DFT results

Calculations on an O atom (bonded to 2 In and 2 Ga; 3.37 Å from the defect) at an O vacancy (charge +2; the missing O was bonded to 2 In, 1 Ga and 1 Zn; nearest metals In at 2.3 Å, Zn at 2.4 Å, In at 2.5 Å, Ga at 2.8 Å and Zn at 3.3 Å) in amorphous InGaZnO4 with LAK on r2SCAN geometries (remark: such values missed their lab check; a learned potential made the glass) yield a C_Q(¹⁷O) of -2.18 MHz.